Simulation summary

Q: What does r²SCAN+rVV10 give for Cs<sub>3</sub>K<sub>3</sub>PbI<sub>8</sub> (#166)?
A: The main component V<sub>zz</sub> of the EFG tensor at Cs is -5.02 ×10²¹ V/m², the (V<sub>xx</sub> − V<sub>yy</sub>)/V<sub>zz</sub> at the Cs site is 0.20, the magnitude of the Cs quadrupole coupling constant is 0.416 MHz, the max. NQR freq. (Cs) is 0.089 MHz, the main component V<sub>zz</sub> of the EFG tensor at K is 0.56 ×10²¹ V/m² and the (V<sub>xx</sub> − V<sub>yy</sub>)/V<sub>zz</sub> at the K site is 0.35.

Q: What does r2SCAN meta-GGA give for Ca<sub>3</sub>AgGa<sub>3</sub>Sn<sub>2</sub> (#189)?
A: The main component V<sub>zz</sub> of the EFG tensor at Ga is -4.23 ×10²¹ V/m², the (V<sub>xx</sub> − V<sub>yy</sub>)/V<sub>zz</sub> at the Ga site is 0.19, the magnitude of the Ga quadrupole coupling constant is 17.5 MHz, the max. NQR freq. (Ga) is 8.81 MHz, the main component V<sub>zz</sub> of the EFG tensor at Sn is -24.0 ×10²¹ V/m² and the (V<sub>xx</sub> − V<sub>yy</sub>)/V<sub>zz</sub> at the Sn site is 0.00.

Task: estimate the r2SCAN meta-GGA result for Zr<sub>7</sub>In (#225).
Answer: main component V<sub>zz</sub> of the EFG tensor at In 0.00 ×10²¹ V/m²

Q: What does r2SCAN meta-GGA give for CoRuAlSi (#47)?
A: The main component V<sub>zz</sub> of the EFG tensor at Si is -1.99 ×10²¹ V/m² and the (V<sub>xx</sub> − V<sub>yy</sub>)/V<sub>zz</sub> at the Si site is 0.06.

Q: What does r2SCAN meta-GGA give for LaMn2GeN (Cmcm)?
A: The main component V<sub>zz</sub> of the EFG tensor at La is -8.02 ×10²¹ V/m², the (V<sub>xx</sub> − V<sub>yy</sub>)/V<sub>zz</sub> at the La site is 0.00, the magnitude of the La quadrupole coupling constant is 39.9 MHz, the max. NQR freq. (La) is 8.56 MHz, the main component V<sub>zz</sub> of the EFG tensor at Mn is -4.54 ×10²¹ V/m² and the (V<sub>xx</sub> − V<sub>yy</sub>)/V<sub>zz</sub> at the Mn site is 0.74.

Q: What does r2SCAN meta-GGA give for Na<sub>3</sub>Li<sub>3</sub>ZnF<sub>8</sub> (#166)?
A: The main component V<sub>zz</sub> of the EFG tensor at Na is -0.98 ×10²¹ V/m², the (V<sub>xx</sub> − V<sub>yy</sub>)/V<sub>zz</sub> at the Na site is 0.43, the magnitude of the Na quadrupole coupling constant is 2.45 MHz, the max. NQR freq. (Na) is 1.26 MHz, the main component V<sub>zz</sub> of the EFG tensor at Li is -0.042 ×10²¹ V/m² and the (V<sub>xx</sub> − V<sub>yy</sub>)/V<sub>zz</sub> at the Li site is 0.20.

Task: estimate the r2SCAN meta-GGA result for Pt<sub>3</sub>In<sub>2</sub>Sn<sub>2</sub> (#12).
Answer: main component V<sub>zz</sub> of the EFG tensor at In -17.2 ×10²¹ V/m², (V<sub>xx</sub> − V<sub>yy</sub>)/V<sub>zz</sub> at the In site 0.48, magnitude of the In quadrupole coupling constant 322 MHz, max. NQR freq. (In) 52.6 MHz, main component V<sub>zz</sub> of the EFG tensor at Sn 10.3 ×10²¹ V/m² and (V<sub>xx</sub> − V<sub>yy</sub>)/V<sub>zz</sub> at the Sn site 0.97

Task: estimate the r2SCAN meta-GGA result for SrMg<sub>2</sub>ZnSi (#107).
Answer: main component V<sub>zz</sub> of the EFG tensor at Sr 3.47 ×10²¹ V/m², (V<sub>xx</sub> − V<sub>yy</sub>)/V<sub>zz</sub> at the Sr site 0.00, magnitude of the Sr quadrupole coupling constant 25.6 MHz, max. NQR freq. (Sr) 4.27 MHz, main component V<sub>zz</sub> of the EFG tensor at Mg 0.89 ×10²¹ V/m² and (V<sub>xx</sub> − V<sub>yy</sub>)/V<sub>zz</sub> at the Mg site 0.54